{"formula": "TiV2MoN4", "sg": "P3m1", "xc": "HSE06", "density of states within about 0.4 eV of the Fermi level [states/eV per atom]": 0.265}
{"formula": "Ti3AuC", "sg": "Pm-3m", "case": "Si substituting for C, 1 in 8", "xc": "HISS", "remark": "doubtful", "density of states within about 0.4 eV of the Fermi level [states/eV per atom]": 0.267}
{"formula": "Zr6RuInSi", "sg": "P-6", "xc": "PBEsol", "density of states within about 0.4 eV of the Fermi level [states/eV per atom]": 1.049, "shear modulus (Hill average) [GPa]": 48.93, "Young's modulus (Hill average) [GPa]": 129.1, "highest zone-centre vibration of the computed cell [cm⁻¹]": 305.4, "energy of mixing from Zr6RuSi2 and Zr6RuIn2 in the P-62m structure [meV/atom]": -9.434, "Poisson's ratio (Hill average)": 0.319}
{"formula": "Ru3Rh2CoAl6", "sg": "C2/m", "case": "Pt substituting for Ru (site 1 of 2), 1 in 6", "xc": "r2SCAN", "density of states within about 0.4 eV of the Fermi level [states/eV per atom]": 0.233}
{"formula": "TaSi2", "sg": "P3212", "case": "substitutional Au on the Si site (Au_Si), 1 in 18", "xc": "HSE06", "density of states within about 0.4 eV of the Fermi level [states/eV per atom]": 0.222}
{"formula": "Ca2Pt3Cu", "sg": "R-3m", "case": "neutral Ca on the Pt site (Ca_Pt), 24-atom cell", "xc": "HSE06", "density of states within about 0.4 eV of the Fermi level [states/eV per atom]": 0.309}
{"formula": "Pd5Si", "sg": "Cmcm", "case": "substitutional Sb on the Si site (Sb_Si), 1 in 6", "xc": "PBEsol", "density of states within about 0.4 eV of the Fermi level [states/eV per atom]": 0.731}
{"formula": "Ba4Ir2O9", "sg": "P-3m1", "case": "substitutional Se on the O site (Se_O) (6-fold site), 1 in 18", "xc": "r2SCAN", "remark": "doubtful", "density of states within about 0.4 eV of the Fermi level [states/eV per atom]": 0.298, "spin polarisation near the Fermi level [%]": -33.42, "net spin moment of the cell [μB]": 3.867, "largest spin moment on one atom [μB]": 0.943}
{"formula": "CaCu2As2", "sg": "P-3m1", "case": "Ge substituting for As, 1 in 18", "xc": "vdW-DF2", "density of states within about 0.4 eV of the Fermi level [states/eV per atom]": 0.628}
{"formula": "MgHfPtZn", "sg": "F-43m", "case": "substitutional Al on the Pt site (Al_Pt), 12.5% Al", "xc": "HSE06", "density of states within about 0.4 eV of the Fermi level [states/eV per atom]": 0.273}
{"formula": "PrCu9Cd2", "sg": "P4/mbm", "xc": "HSE06", "density of states within about 0.4 eV of the Fermi level [states/eV per atom]": 0.345, "spin polarisation near the Fermi level [%]": 3.49, "largest spin moment on one atom [μB]": 2.018}
{"formula": "Pd9CuIn2", "sg": "P4/mmm", "xc": "optB86b-vdW", "density of states within about 0.4 eV of the Fermi level [states/eV per atom]": 0.846}
{"formula": "Co3PdN", "sg": "Pm-3m", "case": "neutral Co on the Pd site (Co_Pd), 35-atom cell", "xc": "N12", "density of states within about 0.4 eV of the Fermi level [states/eV per atom]": 1.248, "spin polarisation near the Fermi level [%]": -58.24, "net spin moment of the cell [μB]": 35.21, "largest spin moment on one atom [μB]": 1.915}
{"formula": "YNiIn2", "sg": "Cmcm", "xc": "r2SCAN", "density of states within about 0.4 eV of the Fermi level [states/eV per atom]": 0.428}
{"formula": "2H-TaS2", "sg": "P63/mmc", "case": "substitutional Hf on the Ta site (Hf_Ta), 4.17% Hf", "xc": "rVV10", "remark": "doubtful: this method may have relaxed the cell to another structure than the given one", "density of states within about 0.4 eV of the Fermi level [states/eV per atom]": 0.631}
{"formula": "Zr2Sn", "sg": "P4/nmm", "xc": "BEEF-vdW", "density of states within about 0.4 eV of the Fermi level [states/eV per atom]": 0.839}
{"formula": "Ti2InN MAX phase", "case": "substitutional Se on the N site (Se_N), 1 in 8", "xc": "LDA", "density of states within about 0.4 eV of the Fermi level [states/eV per atom]": 0.594}
{"formula": "W3VS4Se4", "sg": "Cm", "case": "neutral W vacancy (Vac_W) (site 1 of 3), 24-atom cell", "xc": "r2SCAN+D3(BJ)", "density of states within about 0.4 eV of the Fermi level [states/eV per atom]": 0.403}
{"formula": "Ir2ZnAl", "sg": "P4/mmm", "xc": "OFR2", "density of states within about 0.4 eV of the Fermi level [states/eV per atom]": 0.330}
{"formula": "Ba6Zn6Ge3SnSi2", "sg": "P-62m", "xc": "r2SCAN", "density of states within about 0.4 eV of the Fermi level [states/eV per atom]": 0.293, "energy of mixing from Ba2Zn2GeSn and Ba2Zn2GeSi in the P-6m2 structure [meV/atom]": -2.611}
{"formula": "Sc3HfPt12", "sg": "P4/mmm", "case": "neutral Pt-on-Sc antisite (site 2 of 2), 32-atom cell", "xc": "r2SCAN", "density of states within about 0.4 eV of the Fermi level [states/eV per atom]": 0.669}
{"formula": "ordered In2.5Al0.5N2As", "sg": "P3m1", "case": "substitutional Sn on the In site (Sn_In) (site 1 of 5), 1 in 15", "xc": "HISS", "density of states within about 0.4 eV of the Fermi level [states/eV per atom]": 0.089}
{"formula": "Hf2GeSb", "sg": "P63/mmc", "case": "substitutional Bi on the Ge site (Bi_Ge), 1 in 8", "xc": "optPBE-vdW", "density of states within about 0.4 eV of the Fermi level [states/eV per atom]": 0.471}
{"formula": "Pd9Al2Bi", "sg": "P4/mmm", "case": "neutral Pd vacancy (V_Pd) (site 1 of 4), 48-atom cell", "xc": "r2SCAN+D3(BJ)-ATM+SOC", "density of states within about 0.4 eV of the Fermi level [states/eV per atom]": 0.558}